Computed values

* N on Si's site near the interface of SiO2 on Si(001), 2.9 Å into the Si from interface 2, at a site bonded to 4 Si: TASK (remark: one site in one model; the same calculation in HSE06 missed its lab check) 0/-1 trap level above the silicon valence band edge 0.73 eV
* a Si vacancy near the interface of HfSiO4 on Si(001), 3.1 Å into the Si from interface 1, the upper (001) face of Si against HfSiO4, at a site bonded to 4 Si: HISS (remark: one site in one model; one charge is only metastable; includes a wider rearrangement of the stack; the defect moves or rebonds away from this site; the same calculation in HSE06 missed its lab check) 0/-1 trap level above the silicon valence band edge 1.70 eV